Simulation summary

| crystal | symmetry | system | method | volume [Å³/atom] |
|---|---|---|---|---|
| MgLa3O | Pm-3m | at 2 gigapascals | PET-OMAD-S (machine-learned potential) | 25.5 |